Computed values

[GGA-PBEsol] hexagonal Ru-Rh compound Ru₃Rh in P6₃/mmc, Cu_Ru, sublattice concentration 1/18: substitution energy = 0.69 eV
[r²SCAN] TaNb5C6 in R32, O substituting for C (site 3 of 3), 1 in 12: substitution energy = -2.25 eV
[r²SCAN] triclinic Ca₂AlGeAs in P1̄, Pb_As, sublattice concentration 1/6: substitution energy = 2.53 eV
[r2SCAN+SOC] tetragonal In₂Ga₂BAs₅ in I4̄m2, Bi_As (next to 4 Ga), sublattice concentration 1/25: substitution energy = 1.42 eV
[r2SCAN+rVV10] kesterite-type Cu₂ZnGeS₄, Mn_Zn, sublattice concentration 1/5 (remark: doubtful: it includes the strain energy of another functional's geometry): substitution energy = -0.25 eV
[r2SCAN+rVV10+SOC] monoclinic ordered SnS₀.₅SeTe₀.₅ in C2/m, Sb_Te, sublattice concentration 1/4 (remark: doubtful: it includes the strain energy of another functional's geometry): substitution energy = 1.17 eV
[optB88-vdW] orthorhombic Sr-Zr-Cu compound SrZrCu₁₀ in Pmmm, Pd_Cu (site 2 of 5), sublattice concentration 1/20 (remark: doubtful: it includes the strain energy of another functional's geometry): substitution energy = -0.89 eV
[LDA] Ga3Al4P2As5 in R3m, Sn substituting for As (site 1 of 5), 1 in 15 (remark: doubtful: it includes the strain energy of another functional's geometry): substitution energy = 1.52 eV
[HSE] cubic lithium niobium oxide Li₃NbO₄ in I4̄3m, Zn_Nb, sublattice concentration 1/4: substitution energy = 12.25 eV
[HSE] InGaZnO4 in R3m, Ca substituting for In, 1 in 4 (remark: doubtful: it includes the strain energy of another functional's geometry): substitution energy = -0.04 eV
[GGA-PBEsol] monoclinic Ir-Rh compound Ir₄Rh in C2/m, Ag_Rh, sublattice concentration 1/6: substitution energy = 1.53 eV
[GGA-PBEsol] cubic Rb₃OI in Pm3̄m, Se_I, sublattice concentration 1/8: substitution energy = 0.90 eV